Simulation summary

When CoNi7 (Cmmm) is calculated with r2SCAN+rVV10, the density of states N(E) averaged over approximately E_F ± 0.4 eV is 1.166 states/eV per atom.

When V3SnC2 (P63/mmc) (on the lattice of V3AlC2) is calculated with optB86b-vdW, the density of states N(E) averaged over approximately E_F ± 0.4 eV is 0.730 states/eV per atom.

When Zn3PtSn8 (Pm-3m) is calculated with MS1 (remark: doubtful), the density of states N(E) averaged over approximately E_F ± 0.4 eV is 0.486 states/eV per atom.

We ran DFT (PBEsol) on La4NiPt3Si4 (C2) and found that its density of states N(E) averaged over approximately E_F ± 0.4 eV is 0.705 states/eV per atom, its Hill shear modulus is 36.91 GPa, its Young's modulus (Voigt–Reuss–Hill average) is 99.90 GPa, its maximum zone-centre phonon frequency ω_max of the modelled cell is 341.4 cm^-1, its energy relative to the composition-weighted average of LaNiSi and LaPtSi in their I41md forms is -0.043 meV per atom and its Poisson's ratio ν_H in the Hill approximation is 0.353.

We ran r2SCAN meta-GGA on Sr2LaAl9 (R-3m) (on the lattice of Ca2LaAl9) and found that its density of states N(E) averaged over approximately E_F ± 0.4 eV is 0.423 states/eV per atom.

When TaAl2 (P4/mmm) is calculated with r2SCAN meta-GGA, the density of states N(E) averaged over approximately E_F ± 0.4 eV is 0.564 states/eV per atom, the Drude plasma energy ħω_p averaged over directions is 4.159 eV, the basal-plane Drude plasma energy ħω_p is 2.943 eV, the free-carrier plasma energy in the c direction is 5.879 eV, the bulk resistivity × MFP, directional mean is 15.24 10⁻¹⁶ Ω m² and the resistivity–mean free path product in the basal plane is 27.32 10⁻¹⁶ Ω m².

When InGa2Te2 (Cm) is calculated with DFT (PBEsol), the density of states N(E) averaged over approximately E_F ± 0.4 eV is 0.326 states/eV per atom, the maximum zone-centre phonon frequency ω_max of the modelled cell is 144.3 cm^-1 and the energy relative to the composition-weighted average of In3Te2 and Ga3Te2 in their R-3m forms is 4.284 meV per atom.

When Zr6Ni2ON (C2/m) is calculated with DFT-LDA, the density of states N(E) averaged over approximately E_F ± 0.4 eV is 0.641 states/eV per atom.